Computed values

1. Ru [P63/mmc], ordered alloy with Ca on 1 of 16 Ru sites, neutral Ru15Ca cell of symmetry P-6m2: r2SCAN (remark: good to about 1 Å³) volume change per Ca atom (from the pure host) 8.0 Å³